Computed values

[DFT-r2SCAN] SrOsNbO6 in P312: formation energy from the elements = -2.35 eV per atom
[r²SCAN+rVV10] LiC8I in P3: total magnetic moment per atom = 0.00 Bohr magnetons per atom
[DFT-r2SCAN] CsRbCrO4 in C2/m: volumetric mass density = 3.97 g cm⁻³, E_hull (compound itself excluded from the hull) = 28 meV per atom, energy of cohesion = 4.46 eV per atom
[DFT-r2SCAN] LaOsAl2 in Cmcm: volumetric mass density = 7.66 g cm⁻³, energy of cohesion = 5.31 eV per atom, density of states at the Fermi level = 0.609 per eV per atom
[DFT-r2SCAN] KMn(CO3)F in P-6c2: maximum local magnetic moment = 4.16 Bohr magnetons, saturation magnetic polarisation Js = 0.00 T, magnetic energy difference ΔE = E_other − EFM (lowest-energy other order) = -23 meV per magnetic atom
[r²SCAN+U+rVV10] K3CoO3Br in P63/m: volumetric mass density = 3.08 g cm⁻³, E_hull (compound itself excluded from the hull) = 38 meV per atom
[DFT-r2SCAN] PdNbS2 in P63/mmc: bulk modulus K = 114 GPa
[DFT-r2SCAN] CuNI in Pnnm: formation energy from the elements = -0.14 eV per atom
[DFT-r2SCAN] SrEuNb2O6 in Cmmm: volumetric mass density = 6.64 g cm⁻³, E_hull (compound itself excluded from the hull) = 19 meV per atom, energy of cohesion = 6.46 eV per atom, density of states at the Fermi level = 0.29 per eV per atom
[DFT-r2SCAN] Hf2Co3Si in P6_3/mmc: volumetric mass density = 11.65 g cm⁻³, E_hull (compound itself excluded from the hull) = 41 meV per atom, energy of cohesion = 5.78 eV per atom, density of states at the Fermi level = 0.73 per eV per atom
[DFT-r2SCAN] NaBiHf2O6 in C2/m: volume per atom = 13.1 Å3/atom
[rev-vdW-DF2] lithium periodate in P2/c, species: O2, start: crystal: mass loss as O2 in the first decomposition step = 8.1 %
[DFT-HSE06] SnICl in Pnma: calculated band gap = 3.23 eV
[r²SCAN+U] Li2Co2(SO4)3 in I-4: calculated band gap = 4.20 eV
[PBEsol+DMFT at 600 K with a fixed double counting] KLa2V3O9 in C2/m, double counting: fixed, kelvin: 600: magnetic-ion character at the poorer band edge in DMFT, set to 0 if gapless or if a wide band determines the gap = 0.0 %
[DFT-PBE] Cs2HgTe2 in C2/m: formation energy from the elements = -0.80 eV per atom
[r²SCAN+rVV10] Be4OI6 in R3: total magnetic moment per atom = 0.00 Bohr magnetons per atom
[r²SCAN+rVV10] MgSeO3·6H2O in R3: total magnetic moment per atom = 0.00 Bohr magnetons per atom
[PBE+D3] vanadium diiodide in P-3m1: maximum local magnetic moment = 2.50 Bohr magnetons, saturation magnetic polarisation Js = 0.00 T, magnetic energy difference ΔE = E_other − EFM (lowest-energy other order) = -38 meV per magnetic atom
[DFT-PBE] NaCo5O8 in F-43m: maximum local magnetic moment = 2.32 Bohr magnetons, saturation magnetic polarisation Js = 0.34 T, abs(P(EF)) = 96 %, magnetic energy difference ΔE = E_other − EFM (lowest-energy other order) = 34 meV per magnetic atom
[r²SCANh] CsNa3TiS4 in P-43m: formation energy from the elements = -1.51 eV per atom
[HSE06, on r²SCAN+rVV10's cells] Rb2LiRhBr6 in P-3m1: dE_g/dP (HSE06) = -103.4 meV per GPa
[DFT-HSE06] platinum trifluoride in R-3: calculated band gap = 2.45 eV
[DFT-r2SCAN] Na2HgPdF6 in P2_1/c: maximum local magnetic moment = 1.39 Bohr magnetons, saturation magnetic polarisation Js = 0.00 T, magnetic energy difference ΔE = E_other − EFM (lowest-energy other order) = -5 meV per magnetic atom
[DFT-HSE06] Lu2GeO5 in C2/c: formation energy from the elements = -3.00 eV per atom
[DFT-r2SCAN] GdWMoB6 in Pmma: formation energy from the elements = -0.47 eV per atom
[r²SCAN+rVV10] BiTh2ON in Cmme: formation energy from the elements = -2.42 eV per atom
[r²SCAN+U+rVV10] MnW2I8 in C2/m (remark: the magnetic order is undecided): maximum local magnetic moment = 4.49 Bohr magnetons, saturation magnetic polarisation Js = 0.00 T
[DFT-HSE06] AgMn2O4 in P2/m: bandgap calculated with the HSE06 hybrid functional = 1.67 eV
[DFT-r2SCAN] LiScPtSi in F-43m: formation energy from the elements = -0.98 eV per atom
[r²SCAN+rVV10] Rb3LiBe4As4 in P2_1/m: total magnetic moment per atom = 0.00 Bohr magnetons per atom
[DFT-r2SCAN] Ti3Sb in Pm-3m: formation energy from the elements = -0.40 eV per atom